Computed values

DFT-PBEsol predicts that trigonal In2AlP2Sb [P3m1] has an E_f of -0.2 eV atom⁻¹. DFT-PBEsol gives LaPt2GeSi [Pmm2] (+1.5% biaxial strain in the (100) plane) an atomic volume of 19 Å^3/atom.